{"compound": "Rb2K2OBr2", "space_group": "I4/mmm, #139", "method": "HSE06", "energy of formation [eV per atom]": -1.54}
{"compound": "Pd2Zn5", "space_group": "P4/mbm, #127", "method": "HSE06", "remark": "doubtful: it includes the strain energy of another functional's geometry", "energy of formation [eV per atom]": -0.41}
{"compound": "Cs2InBr4Cl", "space_group": "I4mm, #107", "method": "PET-OMat-S+D3(BJ) (machine-learned potential)", "energy of formation [eV per atom]": -1.68}
{"compound": "Nb5Bi", "space_group": "Cmmm, #65", "method": "PET-MAD-S 1.6 (machine-learned potential)", "energy of formation [eV per atom]": 0.05}
{"compound": "Ca2Mn3ReO16", "space_group": "Cm, #8", "method": "GAM", "remark": "doubtful: it includes the strain energy of another functional's geometry", "energy of formation [eV per atom]": -1.30}
{"compound": "V2IrRh5", "space_group": "Amm2", "method": "rev-vdW-DF2", "remark": "doubtful: it includes the strain energy of another functional's geometry", "energy of formation [eV per atom]": -0.42}
{"compound": "Y2Cu8AlGa3", "space_group": "P-4m2", "method": "SevenNet-l3i5 (machine-learned potential)", "energy of formation [eV per atom]": -0.30}
{"compound": "CuSiF6", "space_group": "P-1", "method": "HSE06", "energy of formation [eV per atom]": -2.75}
{"compound": "HfTi3Br10I2", "space_group": "Cm, #8", "method": "r2SCAN+D3(BJ)", "remark": "doubtful", "energy of formation [eV per atom]": -1.61}
{"compound": "BaSrZn2Sn2", "space_group": "P-3m1, #164", "method": "PET-OMAD-S (machine-learned potential)", "energy of formation [eV per atom]": -0.54}
{"compound": "CdZn3S4", "space_group": "R3m, #160", "method": "r2SCAN", "energy of formation [eV per atom]": -0.93}
{"compound": "Ba5V5O14", "space_group": "P-3m1, #164", "method": "AM05", "remark": "doubtful: it includes the strain energy of another functional's geometry", "energy of formation [eV per atom]": -2.80}
{"compound": "InGa2B2P5", "space_group": "R3m", "method": "r2SCAN+D3(BJ)-ATM", "energy of formation [eV per atom]": -0.14}
{"compound": "BaCu2HfSe4", "space_group": "I222, #23", "method": "TM", "remark": "doubtful: it includes the strain energy of another functional's geometry", "energy of formation [eV per atom]": -0.95}
{"compound": "Ti2Co3Si", "space_group": "P6_3/mmc, #194", "method": "optB88-vdW", "remark": "doubtful: it includes the strain energy of another functional's geometry", "energy of formation [eV per atom]": -0.59}
{"compound": "NiAu3As8", "space_group": "R-3, #148", "method": "r2SCAN", "energy of formation [eV per atom]": -0.07}
{"compound": "Sr2Zn6In", "space_group": "P-3m1", "method": "SCAN+rVV10", "remark": "doubtful: it includes the strain energy of another functional's geometry", "energy of formation [eV per atom]": -0.26}
{"compound": "Nb2MoZn", "space_group": "P4/mmm, #123", "method": "rev-vdW-DF2", "remark": "doubtful: it includes the strain energy of another functional's geometry", "energy of formation [eV per atom]": -0.07}
{"compound": "Hf2NiCu3Al2", "space_group": "P3m1", "method": "GAM", "remark": "doubtful: it includes the strain energy of another functional's geometry", "energy of formation [eV per atom]": -0.22}
{"compound": "Ti2IrSi2", "space_group": "P4/mbm, #127", "method": "r2SCAN+rVV10", "remark": "doubtful: it includes the strain energy of another functional's geometry", "energy of formation [eV per atom]": -0.97}
{"compound": "Mg5La2Y", "space_group": "I4/mmm, #139", "method": "r2SCAN", "energy of formation [eV per atom]": -0.10}
{"compound": "CrSb3SeS7", "space_group": "R3m", "method": "mBEEF", "remark": "doubtful: it includes the strain energy of another functional's geometry", "energy of formation [eV per atom]": -0.30}
{"compound": "LaLuTa2N4O2", "space_group": "Fmm2", "method": "MACE-MPA-0 (machine-learned potential)", "energy of formation [eV per atom]": -1.97}
{"compound": "HfTi2Ga2", "space_group": "P4/mbm, #127", "method": "r2SCAN+SOC", "energy of formation [eV per atom]": -0.48}
{"compound": "BaZnTiSe4", "space_group": "P4/nbm", "method": "r2SCAN", "energy of formation [eV per atom]": -1.48}
{"compound": "Sr4Pt4InGaSn6", "space_group": "P1", "method": "r2SCAN", "remark": "doubtful: it includes the strain energy of another functional's geometry", "energy of formation [eV per atom]": -0.79}
{"compound": "VCrIrSi", "space_group": "F-43m, #216", "method": "PBEsol", "energy of formation [eV per atom]": -0.50}
{"compound": "Hf3Ti2Se8Te2", "space_group": "Cm, #8", "method": "r2SCAN", "remark": "doubtful: it includes the strain energy of another functional's geometry", "energy of formation [eV per atom]": -1.32}
{"compound": "RbK2TiCl6", "space_group": "R-3, #148", "method": "PBEsol", "energy of formation [eV per atom]": -1.88}
{"compound": "ScZr4In", "space_group": "Cmmm, #65", "method": "PBEsol", "energy of formation [eV per atom]": -0.19}
{"compound": "Ba3Ga2Ge2", "space_group": "Immm, #71", "method": "HSE06", "remark": "doubtful: it includes the strain energy of another functional's geometry", "energy of formation [eV per atom]": -0.62}
{"compound": "chalcopyrite BeGeN2", "method": "PBEsol", "energy of formation [eV per atom]": -0.74}